DFT results

At the HISS level, an aluminum dopant on a hafnium site in HfO2 (Pca2_1) (net spin 1 μB at charge 0 and 0 μB at charge -1) (remark: the same atoms are lower as another defect; such barriers missed their lab check, and real ones can be far lower) shows an activation barrier for capture of an electron at charge 0, Marcus model of 2.25 eV, a height of the crossing point above the initial-state minimum in the configuration coordinate diagram, hole capture at q = -1 of 0.00 eV and a Marcus-theory energy barrier to hole capture, initial charge -1 of 0.00 eV.